First-principles data

SrTiO$_3$ (space group Pm$\bar{3}$m, no. 221), cubic perovskite-type, shear loading on the (110)[001] system, other σ$_{ij}$ = 0 / DFT-r2SCAN (remark: in r2SCAN the structure is unstable, or nearly so, even before it's strained) / shortest Sr–O bond length at peak stress among bonds present in the unstrained crystal 2.44 Å / longest Sr-O distance at maximum stress among pairs that are neighbours in the undeformed lattice 3.23 Å / shortest Ti–O bond length at peak stress among bonds present in the unstrained crystal 1.86 Å / longest Ti-O distance at maximum stress among pairs that are neighbours in the undeformed lattice 2.16 Å